Calculated properties

amorphous indium gallium zinc oxide with an atomic ratio of In:Ga:Zn = 4:1:1, O atom (bonded to 2 In and 1 Ga; 3.70 Å from the defect) at interstitial H (charge +1; as a hydroxyl; nearest metals In at 2.5 Å, In at 2.6 Å, In at 2.8 Å, Ga at 3.1 Å and In at 3.1 Å) by HSE06 on r²SCAN geometries (remark: such values missed their lab check; a learned potential made the glass) => NQCC C_Q for ¹⁷O 5.56 MHz
self-trapped holes (a peroxide at charge +2) in amorphous In-Ga-Zn oxide (In:Ga:Zn = 1:1:4), on atoms within a few Å of an O site at the top of the valence band, originally bonded to Zn at 1.93 Å, Zn at 1.98 Å, Zn at 2.00 Å, Zn at 2.04 Å by HISS (remark: a learned potential made the glass; not checked against measurements, and a related check on crystals missed; one site in one model) => trap depth Ec − Et (0/2+) 2.26 eV, trap level Et − Ev (0/2+) 1.05 eV
dissociative (e,2e) reaction of gas-phase AlOBr leading to neutral AlO and the Br⁺ ion by r²SCAN-D4//ωB97X-D3(BJ) (remark: not checked against measurements) => thermodynamic threshold energy at 0 K 15.52 eV
clean W(110), reaction Hthd → thd* + H* (by O-H scission; Hthd = 2,2,6,6-tetramethyl-3,5-heptanedione (enol)), cell footprint 1.48 nm², gas pressure set to 10 Pa by transition-state theory on rev-vdW-DF2//r²SCAN+rVV10 (remark: this method missed its lab check on sticking probabilities; with estimated vibrations) => base-10 logarithm of the unimolecular rate constant from the adsorbed state in s⁻¹ at 250 °C 5.3
rutile TiO2 with 1 Be for Ti and 1 O vacancy in 16 formula units, lowest arrangement found, stress-free, space group P1, the ideal rutile cell's axes a ≤ b by DFT-LDA (remark: not checked against measurements; the rutile cell is partly reconstructed; the rutile cell can't hold a distortion that may lower it) => lattice parameter a 4.541 Å, unit cell parameter b 4.608 Å, c-axis length 2.907 Å, Vf.u. 30.41 Å^3, largest deviation of α, β or γ from 90° 0.7 °
InGaZnO4 in the amorphous state, H atom (neighbours Zn at 1.66 Å (which has 4 O); nearest O at 1.96 and 2.36 Å) with the most spin in its sphere at interstitial H (charge 0; as H on metal; nearest metals Zn at 1.7 Å, Ga at 2.4 Å, In at 2.7 Å, Zn at 2.8 Å and Ga at 2.9 Å) by r²SCAN (remark: a learned potential made the glass; the structure isn't a minimum in HSE06; this form is never the stable one in HSE06) => l = 0 component of the spin population in the atom's PAW augmentation sphere 0.206 electrons
an adlayer of OH on Si/Ti-terminated Ti5Si3(0001), 1.44 nm² cell by RPBE//rev-vdW-DF2 (remark: not checked against measurements; the surface itself rearranges; its magnetic state may differ from rev-vdW-DF2's) => average formation energy per adsorbed species at 8.3 per square nanometre, relative to H2O and H2 in the gas phase -0.85 eV, average formation energy per adsorbed species at 12.5 per square nanometre, relative to H2O and H2 in the gas phase -0.63 eV
AlBrCl* dissociation to AlBr* + Cl* on the (110) face of the γ phase of TiAl, Al-terminated by rev-vdW-DF2 (remark: this method missed its lab check) => transition-state energy relative to the adsorbed reactant 0.34 eV